First-principles data

Q: What does ωB97X-D3(BJ) give for gaseous BMe2(Me-amd)⁺ (doublet, cation of: (N,N'-dimethylacetamidinato)dimethylborane)?
A: The distance from the boron centre to a ligand carbon atom is 1.582 Å, the minimum B–N distance between central atom and ligand is 1.661 Å, the maximum B–N distance (central atom to ligand) is 1.667 Å, the C-B-C bond angle is 122 degrees, the θ_C-B-N is 113 degrees and the N-B-N bond angle is 75 degrees.

Q: What does ωB97X-D3(BJ) give for the association complex formed by Pt(CH₂CHCH₂)₂ and BH₃ in the gas phase before they exchange ligands to yield PtH(CH₂CHCH₂) and BH₂CH₂CHCH₂ (total electron spin 0)?
A: The r(B–C) for the bond made in the reaction is 3.13 Å and the B-C MBO (bond formed on reaction) is 0.02.

Task: estimate the ωB97X-D3(BJ) result for gaseous BPhCl2⁺ (doublet, cation of: dichloro(phenyl)borane).
Answer: distance from the boron centre to a ligand carbon atom 1.584 Å, distance from the boron centre to a ligand chlorine atom 1.729 Å, smallest ∠(C–B–Cl) 119 degrees, largest C–B–Cl bond angle 120 degrees and Cl-B-Cl bond angle 121 degrees

Task: estimate the ωB97X-D3(BJ) result for the reaction of BCl₂CH₃ with HCl to form BCl₃ and CH₄ in the gas phase.
Answer: internuclear separation of the reacting B–C bond in the first reactant 1.56 Å, Mayer bond order of the reacting B-C bond in the first reactant 1.21, B Hirshfeld charge (first reactant) 0.18 e, R_H–Cl (reacting bond in reactant 2) 1.28 Å and Mayer bond order (MBO) of the reactive H–Cl bond in the second reactant 0.99

Q: What does ωB97X-D3(BJ) give for gaseous BMe2(OPh) (name: dimethyl(phenoxy)borane)?
A: The distance from the boron centre to a ligand carbon atom is 1.573 Å, the B–O interatomic distance is 1.377 Å, the C-B-C bond angle is 124 degrees, the smallest ∠(C–B–O) is 116 degrees and the largest C–B–O bond angle is 120 degrees.